First-principles data

| crystal | space group | theory | result |
|---|---|---|---|
| francium yttrium oxide FrYO₂ | P6₃/mmc | hybrid DFT (HSE06) | softest optical mode frequency at q = 0 (negative if unstable) 32.60 cm⁻¹ |
| Ta-Mo compound Ta₅Mo | C2/m | DFT (PBEsol) | density of states within about 0.2 eV of the Fermi energy 1.057 states/eV per atom; arithmetic mean of the Voigt and Reuss shear moduli 70.71 GPa; E_Hill 191.3 GPa; νH 0.353; longitudinal sound velocity vl (polycrystalline) 4.401 km s⁻¹; polycrystalline transverse sound velocity 2.097 km s⁻¹ |